Calculated properties

Within r²SCAN+rVV10, a Si dangling bond (backed by three Si, a centre of the Pb family) near the interface of SiO2 on Si(001) (0.9 Å into the Si from interface 1, total charge 0, reaction: Si-F + H2O → Si-OH + HF) (remark: one path at one site in one model; the reactants have a lower arrangement; the products have a lower arrangement; not checked against measurements) is found to have a reaction energy, ΔE of 0.08 eV.